Task: estimate the LAK on r2SCAN geometries result for an O atom (neighbours Zn at 1.87 Å (which has 3 O), Zn at 1.95 Å (4 O), Ga at 2.04 Å (3 O); 2.96 Å from the defect) at an O vacancy (charge 0; the missing O was bonded to 1 In and 2 Ga; nearest metals Ga at 1.5 Å, In at 1.9 Å, Ga at 2.7 Å, Zn at 3.2 Å and Zn at 3.3 Å) in a-InGaZnO4 at a low density of 4.75 g/cm³ (remark: such values missed their lab check; a learned potential made the glass).
Answer: ¹⁷O C_Q 3.06 MHz and EFG asymmetry parameter η 0.60